Calculated properties

We ran DD-PBE0 on HSE06 geometries on interstitial W in wurtzite GaN in P63mc (charge +3, spin 1/2, about Cs symmetry, nucleus: Ga with 4 N at 1.90 to 1.97 Å, 2.95 Å from the atom with the most spin, mean of 2 alike) (remark: the isotropic part lacks core polarization) and found that its Fermi contact term for ⁶⁹Ga is 115 MHz and its b(⁶⁹Ga) (axial hf term, A∥ = a + 2b) is 4.32 MHz.